Computed values

With PBEsol, we obtain for GeHfO8SiSn in Pmmm, no. 47 (remark: doubtful: the cell and its end members may not have kept one structure) an alloy formation enthalpy from the Pmmm parent compounds HfGe2SiO8 and HfSn2SiO8 of 37.19 meV per atom.